When MnCr2Se4 [C2/m] is calculated with r²SCAN shifted to the HSE06 gap, the real part of the refractive index at 589 nm with the electric field 15° off the a axis is 3.80, the index of refraction at 589 nm for light polarized 12° from the c-axis is 4.35 and the refractive index for 589 nm light polarised parallel to the b-axis is 4.46.
We ran r²SCAN+rVV10 shifted to the HSE06 gap on LaS2Br2 [C2/m] and found that its refractive index for 589 nm light polarised parallel to the b-axis is 2.02, its index of refraction at 589 nm for light polarized 32° from the c-axis is 2.11 and its real part of the refractive index at 589 nm with the electric field 54° off the a axis is 2.22.
We ran r²SCAN+U shifted to the HSE06 gap on LiCd2CrF8 [Cmmm] and found that its refractive index n along [100] at λ = 589 nm is 1.51, its refractive index for 589 nm light polarised parallel to the b-axis is 1.52 and its refractive index nc at 589 nm is 1.54.
When CeGdH2Cl4 [P-6m2] is calculated with r²SCAN+rVV10 shifted to the HSE06 gap, the RI at 589 nm (polarization ⊥ c) is 1.87 and the refractive index nc at 589 nm is 1.76.